formula & space group & system & theory & net unpaired spin inside the atomic Voronoi polyhedron [electrons] \\
\hline
diamond cubic Si & Fd-3m & Al on Si's site next to Au on Si's site, charge +1, spin 1/2, about Cs symmetry, nucleus: Si with 4 Si at 2.33 to 2.36 Å, 6.17 Å from the atom with the most spin, mean of 2 alike & r2SCAN on HSE06 geometries & 0.026 \\